PBEsol run on Zn3S2Se [R3m, #160], neutral S monovacancy (VS) (site 1 of 2), relative to the pure elements, supercell of 24 atoms finished: E_f = 3.75 eV
PBEsol run on FeB-type hafnium monosilicide (100) surface, 6.9 Å slab finished: density of electronic states g(E) within roughly 0.2 eV on either side of the Fermi level = 0.453 states/eV per atom